Computed values

Q: What does r²SCAN-D4//ωB97X-D3(BJ) give for Cl⁻ formation from gaseous TiH2Cl2 by electron-induced ion-pair dissociation, leaving a rearranged TiH2Cl⁺ fragment (remark: not checked against measurements)?
A: The thermochemical threshold at 0 K is 8.56 eV.

Q: What does PBE0-D3(BJ)//ωB97X-D3(BJ) give for the gas-phase ion-pair formation e⁻ + (COF)2 → CFCFO⁺ + O⁻ + e⁻ (parent molecule: oxalyl fluoride) (remark: not checked against measurements)?
A: The thermochemical threshold at 0 K is 16.56 eV.

Q: What does PBE0-D3(BJ)//ωB97X-D3(BJ) give for the gas-phase ion-pair formation e⁻ + Mo(MeCp)(CO)2(NO) → Mo(MeCp)(CO)(NO)⁻ + CO⁺ + e⁻ (remark: not checked against measurements)?
A: The thermochemical threshold at 0 K is 14.82 eV.

Q: What does B2GP-PLYP-D3(BJ)//ωB97X-D3(BJ) give for the gas-phase dissociative electron attachment e⁻ + LiMe → Li + CH3⁻ (remark: not checked against measurements)?
A: The thermochemical threshold at 0 K is 1.97 eV.

Q: What does r²SCAN-D4//ωB97X-D3(BJ) give for the process SF2Br(g) + e⁻ → SF2(g) + Br⁺(g) + 2e⁻ (remark: not checked against measurements)?
A: The thermochemical threshold at 0 K is 12.88 eV.

Task: estimate the ωB97M-V//ωB97X-D3(BJ) result for the gas-phase DEA reaction FeH(CO)3 + e⁻ → Fe(CO)3⁻ + H (remark: not checked against measurements; a ground state's spin is unsure).
Answer: thermochemical threshold at 0 K 1.30 eV

Q: What does ωB97M-V//ωB97X-D3(BJ) give for the gas-phase dissociative ionization e⁻ + GeCl3(OtBu) → GeCl3⁺ + OtBu + 2 e⁻ (remark: not checked against measurements)?
A: The thermochemical threshold at 0 K is 12.16 eV.

Task: estimate the PBE0-D3(BJ)//ωB97X-D3(BJ) result for CI3⁺ formation from gas-phase CFI3 (e⁻ + CFI3 → CI3⁺ + F + 2e⁻).
Answer: thermochemical threshold at 0 K 11.56 eV

Q: What does r²SCAN-D4//ωB97X-D3(BJ) give for the gas-phase ion-pair dissociation e⁻ + WCl4Br → WCl4⁺ + Br⁻ + e⁻ (remark: not checked against measurements)?
A: The thermochemical threshold at 0 K is 6.95 eV.

Q: What does ωB97M-V//ωB97X-D3(BJ) give for the gas-phase dissociative ionization e⁻ + SnCl2(thf) → SnCl2⁺ + THF + 2 e⁻ (thf: tetrahydrofuran) (remark: not checked against measurements)?
A: The thermochemical threshold at 0 K is 10.84 eV.

Task: estimate the CCSD(T)//ωB97X-D3(BJ) result for the gas-phase ion-pair formation e⁻ + SO2Cl2 → SO2Cl⁺ + Cl⁻ + e⁻ (remark: not checked against measurements).
Answer: thermochemical threshold at 0 K 8.87 eV

Q: What does PBE0-D3(BJ)//ωB97X-D3(BJ) give for the gas-phase dissociative electron attachment e⁻ + C2HCl3 → CHClCCl + Cl⁻ (parent molecule: trichloroethylene) (remark: not checked against measurements)?
A: The thermochemical threshold at 0 K is 0.26 eV.